Calculated properties

revTPSS gives MnFe2Ni9 (space group P-3m1) an electronic DOS in a window of about ±0.4 eV centered on the Fermi energy of 0.706 states/eV per atom, a spin polarization near EF of -40.28 % and a largest local magnetic moment (spin contribution) of 3.265 μB.

PBEsol predicts that HfNbTi2O8 (space group P-4m2) (remark: doubtful) has an electronic DOS in a window of about ±0.4 eV centered on the Fermi energy of 0.345 states/eV per atom and a spin polarization near EF of 63.10 %.

PBEsol gives Sn2Si4C3Ge3 (space group Cm) (-2.4% (010) biaxial strain) an electronic DOS in a window of about ±0.4 eV centered on the Fermi energy of 0.107 states/eV per atom, a strain energy per atom of 15.07 meV per atom and a ⟨σ∥⟩ (tension positive) of -6.157 GPa.

r2SCAN predicts that PtNi4CuAl6 (space group Pm) (uniaxially strained by +0.5% along [010]) has an electronic DOS in a window of about ±0.4 eV centered on the Fermi energy of 0.311 states/eV per atom.

PBEsol predicts that TaNb2V3N6 (space group Pm) has an electronic DOS in a window of about ±0.4 eV centered on the Fermi energy of 0.179 states/eV per atom.

r2SCAN gives pyrite-type CuSe2 an electronic DOS in a window of about ±0.4 eV centered on the Fermi energy of 0.551 states/eV per atom.

r2SCAN gives TiVGa5 (space group Pmc21) (-1% (010) biaxial strain) an electronic DOS in a window of about ±0.4 eV centered on the Fermi energy of 0.434 states/eV per atom, a strain energy per atom of 2.763 meV per atom and a ⟨σ∥⟩ (tension positive) of -2.797 GPa.

PBEsol predicts that Zr3Ti2Ge3 (space group P63/mcm) has an electronic DOS in a window of about ±0.4 eV centered on the Fermi energy of 0.595 states/eV per atom.

LDA gives ZrV5CN5 (space group P3m1) (on the lattice of ZrNb5CN5) an electronic DOS in a window of about ±0.4 eV centered on the Fermi energy of 0.609 states/eV per atom.

PBEsol gives Hf3Zr4C2N5 (space group I4mm) (+1.6% (001) biaxial strain) an electronic DOS in a window of about ±0.4 eV centered on the Fermi energy of 0.269 states/eV per atom, a strain energy per atom of 11.03 meV per atom and a ⟨σ∥⟩ (tension positive) of 9.294 GPa.

LDA predicts that TaNb4VN6 (space group P-6) (-1% uniaxial strain along [1-100]) has an electronic DOS in a window of about ±0.4 eV centered on the Fermi energy of 0.236 states/eV per atom.

WC predicts that Pd2Ni3 (space group C2/m) (nonmagnetic calculation) (remark: doubtful) has an electronic DOS in a window of about ±0.4 eV centered on the Fermi energy of 1.981 states/eV per atom.

r²SCAN+SOC predicts that Sn5Si7 (space group Cm) (-1% (001) biaxial strain) has an electronic DOS in a window of about ±0.4 eV centered on the Fermi energy of 0.067 states/eV per atom.

PBEsol gives Co3Ni2Si10 (space group Immm) (+1% (001) biaxial strain) an electronic DOS in a window of about ±0.4 eV centered on the Fermi energy of 0.219 states/eV per atom, a strain energy per atom of 2.368 meV per atom and a ⟨σ∥⟩ (tension positive) of 3.245 GPa.

PBEsol predicts that NbVO4 (space group Pmn21) (+2.25% uniaxial strain along [010], other dimensions held) has an electronic DOS in a window of about ±0.4 eV centered on the Fermi energy of 0.432 states/eV per atom, a spin polarization near EF of 66.82 %, a largest local magnetic moment (spin contribution) of 1.628 μB, a strain energy per atom of 4.063 meV per atom and a uniaxial stress (tension positive) of 5.604 GPa.

GFN1-xTB (tight binding) predicts that NbSi3C4 (space group P3m1) has an electronic DOS in a window of about ±0.4 eV centered on the Fermi energy of 0.425 states/eV per atom.